[DFT (r2SCAN)] Mg2Zn3S4Se (Imm2): formation energy from the elements = -1.21 eV/atom
[DFT (PBEsol)] AgGa2AsTe2 (I-4m2) (remark: doubtful: it relaxed to a cell whose proportions differ from the given one's by over 8%): K0 = 55 GPa
[PET-OMat-S (machine-learned potential)] Ta3NbW4 (I4mm): VRH shear modulus G = 73.61 GPa, Young's modulus (Voigt–Reuss–Hill average) = 199.5 GPa, highest Γ-point phonon frequency of the simulation cell = 217.7 cm^-1, mixing enthalpy with respect to P4/nmm NbW and P4/nmm TaW = 0.370 meV/atom, isotropic Poisson ratio (VRH) = 0.355, longitudinal wave velocity of the polycrystalline aggregate = 4.442 km/s
[r2SCAN+D3(BJ)] Hf5S2Se6Te2 (P3m1): D(E) averaged from about 0.4 eV below to about 0.4 eV above EF = 0.173 states/eV per atom
[HISS] SrCuPtGe2 (#119), (100) surface, 12.9-Å-thick slab (remark: doubtful: it includes the strain energy of another functional's geometry): surface energy per unit area = 0.92 J m⁻²
[rev-vdW-DF2] ScSnSbTe4 (#8): volume per atom = 31.4 Å3/atom
[BLYP+D3(BJ)] K2NiF4-type Ba2SnO4, substitutional Li impurity at the Sn site (Li(Sn)), sublattice concentration 1/5: total magnetic moment per cell = 3 μB, maximum spin magnetic moment on a single atom = 0.549 μB
[MS0] CsAsH (#12), (010) surface, 8.5-Å-thick slab: calculated direct gap Eg,dir = 0.418 eV
[DFT (PBEsol)] Fe7B3 (P63mc), C substituting for B, 1 in 12: unit-cell edge length a = 6.948 Å, c-axis length = 4.278 Å, ⟨dNN⟩ (dopant site, 6-fold coordination) = 1.966 Å, ΔV_atom/V_atom = -0.313 %
[SevenNet-0 (machine-learned potential)] CaPb3Ge2O8 (C2): highest Γ-point phonon frequency of the simulation cell = 713.9 cm^-1
[DFT (r2SCAN)] Mo2SSe2Te, substitutional Sb impurity at the Te site (Sb(Te)) in a sheet, x_Sb = 12.5% (remark: doubtful): ionization potential = 5.52 eV
[DFT (PBEsol)] Cu7GaSi2 (I4/mmm), Li substituting for Ga, 1 in 5: substitution energy E_sub = 0.22 eV
[DFT (r2SCAN)] orthorhombic InS (Pnnm): K0 = 29 GPa
[PBEsol+DMFT] Ni7Li5 (Pmm2): largest long-lived d-shell local moment in the paramagnetic state = 0.264 μB, maximum short-time (τ = 0) d-shell moment = 0.997 μB, quasiparticle mass renormalisation = 2.055
[HSE06@PBE] HfSn2SiO8 (#71), neutral Hf-on-Sn antisite (Hf(Sn)), 24-atom simulation cell: calculated largest gap near EF = 4.230 eV, calculated gap between the highest occupied and lowest unoccupied levels = 4.230 eV
[DFT (PBEsol)] Na3Ag2AuC6 (C2/m): K0 = 45 GPa